* intermetallic Ru$_{4}$PtGa$_{5}$ [P4/mmm]: r2SCAN meta-GGA bulk modulus 219 GPa